Calculated properties

We ran r²SCAN+rVV10 on C₁₆Co₃CrNO₁₄ in P2₁/m, No. 11 (at 6 GPa) (remark: doubtful) and found that its CBM effective mass is 9.32 m0.